## gas-phase reaction SiH3(StBu) → SiH3 + StBu
PBE0-D3(BJ) results
Si-S internuclear distance to the outgoing ligand in the undissociated reactant: 2.125 Å
overall Wiberg-Mayer bond order between the leaving ligand and the rest of the complex: 1.01
compliance-based force constant of the bond that breaks: 247 N/m
Σq_Bader over the atoms of the leaving ligand, reactant state: -0.68 e
non-ZPE-corrected dissociation energy to fragments in their unrelaxed geometries: 360 kJ/mol

## Mo(acac)2* → Mo(acac)* + acac* on Mo(110), acac: acetylacetonate
harmonic transition-state theory on rev-vdW-DF2 results
remark: this method missed its lab check on barriers; only an estimate, as no saddle converged
log10(k1/s⁻¹), forward step, T = 200 °C: -6.9
log10(k1/s⁻¹), forward step, T = 300 °C: -3.3
log10(k1/s⁻¹), forward step, T = 400 °C: -0.8
log10 of the reverse rate constant in s⁻¹ at 300 °C, per site at unit coverages: -0.5

## CuCl₂(001), ligand transfer Cl* + HCOOH → HCOO* + HCl, which hands HCOO to a top Cu atom (originally bonded to 4 Cl), surface unit cell of 1.67 nm²
transition-state theory on rev-vdW-DF2//r²SCAN+rVV10 results
remark: r2SCAN+rVV10 missed its lab check on barriers; a lower magnetic state may exist; its electronic state is in doubt; the saddle may be that of another motion
log10 of the rate in s⁻¹ at which a free site reacts over the barrier with the gas at 1 Torr, 150 °C: -17.0
log10 of the rate in s⁻¹ at which a free site reacts over the barrier with the gas at 1 Torr, 250 °C: -13.4
log10 of the rate in s⁻¹ at which a free site reacts over the barrier with the gas at 1 Torr, 350 °C: -11.0
log10 of the first-order rate constant in s⁻¹ for reaction of the adsorbed reactant at 150 °C: -8.9
log10 of the first-order rate constant in s⁻¹ for reaction of the adsorbed reactant at 250 °C: -5.0
log10 of the first-order rate constant in s⁻¹ for reaction of the adsorbed reactant at 350 °C: -2.4

## amorphous InGaZnO4 (cooled at 3 K/ps), O atom (neighbours Ga at 1.83 Å (which has 3 O), Zn at 1.92 Å (4 O), In at 2.08 Å (5 O); 2.78 Å from the defect) at an O vacancy (charge +1; the missing O was bonded to 2 Ga and 1 Zn; nearest metals Ga at 1.6 Å, Zn at 1.7 Å, Ga at 2.1 Å, Zn at 3.6 Å and Zn at 3.6 Å)
r²SCAN results
remark: not checked against measurements; a learned potential made the glass; this form is never the stable one in HSE06
isotropic hyperfine interaction constant of the ¹⁷O nucleus: -32.5 MHz
principal ¹⁷O HFCC (smallest in magnitude): -23.1 MHz
principal value of A(¹⁷O) with the second-largest magnitude: -23.5 MHz
largest-magnitude principal component of the oxygen-17 hyperfine interaction: -51.0 MHz

## gaseous AuCl(PMe3)⁻, doublet, in loosely held pieces, anion of: chloro(trimethylphosphine)gold
ωB97X-D3(BJ) results
remark: the ion is at best metastable
zero point energy (ZPE): 3.118 eV

## amorphous SiO₂ with 4.1 OH/nm², reaction OH* + FC6H4NH2 → C6H5FN* + H2O, 1.45 nm² surface unit cell
ωB97M-V//r²SCAN+rVV10 results
remark: not checked against measurements; one patch of a glass that a learned potential made; the slab has a lower form
energy change of reaction from isolated reactants to adsorbed products: -0.50 eV
overall reaction energy, separated reactants to separated products: -0.01 eV
product desorption energy: 0.49 eV

## the Σ59 (553)[1-10] symmetric tilt grain boundary in CsCl-type RhAl
RPBE results
remark: not checked against measurements
grain-boundary energy, γGB: 1.361 J m⁻²

## ζ-Nb₂O₅, interstitial P
r²SCAN results
remark: this charge state isn't settled
Q_Bader(P), q = +5: 3.80 e
Q_Bader(P), q = +4: 3.79 e
Q_Bader(P), q = +2: 2.65 e
Q_Bader(P), q = -1: 0.50 e